Simulation summary

* ordered Hf0.5Zr0.5O2 in P-1, Mg dopant on a Hf site (Mg_Hf), alloy with ordered site occupancies: r²SCAN Q_Bader(Mg), q = 0 1.77 e, Q_Bader(Mg), q = -2 1.78 e
* NH on a (2×2)-O overlayer at fcc hollows on Ir(111), θ_O = 1/4 ML, molecular adsorbate, areal density 0.98 nm⁻²: RPBE (remark: not checked against measurements) E_slab+ads − E_slab − E_ads,free -3.71 eV